DFT results

gas-phase ion-pair formation e⁻ + LaEt2(OH) → LaEt2⁺ + OH⁻ + e⁻
functional: r²SCAN-D4//ωB97X-D3(BJ)
remark: not checked against measurements
thermodynamic threshold energy at 0 K: 8.21 eV

the aqueous cleavage of the In-P bond of InCl2(H2O)-PH2 (a cluster model of InP) by HF, 3 further explicit waters, etchant at 1 mol/L, a path on which the metal first binds the new group
functional: LC-ωPBE-D3(BJ)/SMD//B3LYP-D4
remark: this method missed its lab check; includes the metal's uptake of water; the metal may hold too few waters
G(TS1) − G(separated reactants) for H transfer at 25 °C: 49.4 kJ/mol
ΔG(INT1) relative to the separated reactants, bond intact and no new ligand but water on the metal, 25 °C: -3.0 kJ/mol

wurtzite ZnO in P6_3mc, no. 186, nearest-neighbor In_Zn–H_i pair, spin-polarized, total moment 1 μB at charge state +1 and 0 μB at charge state 0, not the lowest-energy structure but a metastable one at charge state +1
functional: DD-r²SCAN
remark: one charge is never the lowest (negative U); the pair isn't bound at some charges
charge-state transition level (+1/0) referenced to the VBM: 1.69 eV
charge-state transition level (+1/0) under the CBM: 1.66 eV

the reaction RhCl(PF3)2* → RhCl(PF3)* + PF3* on Rh(211) precovered with 11.2 B per nm², 1.78 nm² cell
functional: RPBE//rev-vdW-DF2
remark: the surface itself rearranges; a bond is so stretched that an adsorbate may be little more than its pieces; it may split as it lands
transition-state energy relative to the adsorbed reactant: 0.11 eV

a-In–Ga–Zn–O with cation ratio In:Ga:Zn = 3:1:2, O atom (bonded to 2 In and 2 Ga; 3.44 Å from the defect) at an O vacancy with one H 2.0 Å away (charge -1; as H on metal; the missing O was bonded to 3 In; the metals nearest to the vacant site are In at 1.7 Å, In at 1.7 Å, In at 2.2 Å, Ga at 3.6 Å and Ga at 3.6 Å)
functional: HSE06 on r²SCAN geometries
remark: such values missed their lab check; a learned potential made the glass; metals trap two of the electrons, and in HSE06 such forms are almost never as stable as charge +1
¹⁷O NMR quadrupolar coupling parameter C_Q: -2.87 MHz

pristine (010) facet of β-phase Ga2O3, C atom (bonded to 3 H and Si; C-Si 1.88 Å) of intact adsorbed SiMe2(NMe2)2, coverage 0.73 × 10¹⁴ cm⁻²
functional: r²SCAN+rVV10
remark: the surface is metastable, as it has a lower form; at best metastable, as a reacted form is lower
d_C-H: 1.09 Å
height along the surface normal, measured from the adsorbate-free slab's topmost heavy atom: 4.4 Å

RuAl in Pm-3m, no. 221, solute Rh atoms, element-rich limits at μi = μi(pure element) or where a vacancy formation energy reaches zero, other compounds neglected
functional: optB86b-vdW on r²SCAN geometries
remark: the same calculation in r2SCAN missed its lab check
equilibrium activation energy for diffusion by the Ru vacancy mechanism, relative to its most stable site (Ru-rich limit): 3.83 eV
activation energy for Ru-vacancy-mediated diffusion at equilibrium under Al-rich conditions, referenced to the most stable site: 2.57 eV

Ge(110), with one H on each top Ge atom, etch step (*Ge)(*GeH)GeF2 + HF(g) + H2O(g) → (*GeH)GeF3 + *GeH + H2O(g) (HF breaking the Ge-Ge back bond, with H2O as the proton's relay; once the site has reacted with 1 HF), 1.36 nm² cell
functional: r²SCAN+rVV10
remark: other bonds change too
change in zero-point energy from the adsorbed reactant to the transition state: -0.15 eV
vibrational zero-point correction to the saddle-point energy relative to the infinitely separated reactants: 0.02 eV
zero-point energy correction to the reaction energy from separated reactants to separated products: -0.03 eV

clean (100)-oriented TiN surface, adsorbed product of the step SiH3(NSi2H6) → SiH3* + NSi2H6*, coverage 0.86 × 10¹⁴ cm⁻²
functional: r²SCAN on r²SCAN+rVV10 geometries
remark: the program warned about the relaxation's electronic state; the product may have lower forms
post-adsorption work function φ: 3.19 eV

amorphous In-Ga oxide (In:Ga = 3:1), nearest metal to an H on metal at interstitial H (charge -1)
functional: r2SCAN meta-GGA
remark: such values missed their lab check, which had only other elements; a learned potential made the glass; some sites may ionize in a larger cell; some sites aren't minima in HSE06; some sites include a lasting rearrangement of the glass; most sites probably have a lower form
mean magnitude of the ¹¹⁵In quadrupolar coupling constant C_Q over 26 sites where that atom is In: 241 MHz
unsigned quadrupolar coupling C_Q of the ¹¹⁵In nucleus, lowest value among 26 sites where the species is In: 86 MHz
largest absolute ¹¹⁵In quadrupole coupling constant C_Q among 26 sites where the atom is In: 534 MHz
standard deviation (1σ) of the magnitude of the ¹¹⁵In quadrupolar coupling constant C_Q over 26 In sites: 93 MHz
mean abs(C_Q) of ¹¹⁵In over 10 sites coordinated by 4 O and 1 H: 300 MHz
mean abs(C_Q) of ¹¹⁵In over 14 sites coordinated by 5 O and 1 H: 202 MHz

Ga-Zn-O in the amorphous phase (Ga:Zn at. ratio 2:1), O atom (bonded to 2 Ga and 1 Zn; 3.96 Å from the defect) at an O vacancy with one H 2.0 Å away (charge -1; as H on metal; the missing O was bonded to 2 Ga and 2 Zn; the metals nearest to the vacant site are Ga at 1.5 Å, Zn at 1.6 Å, Ga at 2.0 Å, Zn at 2.7 Å and Zn at 2.8 Å)
functional: r2SCAN meta-GGA
remark: such values missed their lab check; a learned potential made the glass; metals trap two of the electrons
¹⁷O NMR quadrupolar coupling parameter C_Q: 5.21 MHz
EFG asymmetry parameter η: 0.23

solid C12H27S3Sb (SMILES CC(C)(C)[S][Sb]([S]C(C)(C)C)[S]C(C)(C)C), molecular crystal, space group P63, 2 formula units per primitive cell, an ordered model of a disordered crystal
functional: PBE0-D4//rev-vdW-DF2
remark: the same calculation in rev-vdW-DF2 missed its lab check on differences between like compounds; melting and decomposition are ignored
log₁₀(P_sat/Pa) at 25 °C: -1.6
log₁₀(P_sat/Pa) at 100 °C: 2.3
log₁₀(P_sat/Pa) at 150 °C: 4.1
log₁₀(P_sat/Pa) at 200 °C: 5.5
sublimation temperature T_sub at a vapour pressure of 1 mmHg: 370 K